19H-SiC [P3m1, No. 156], +2.25% biaxial strain in the (11-20) plane / DFT-r2SCAN / strain normal to the (11-20) plane -0.570 %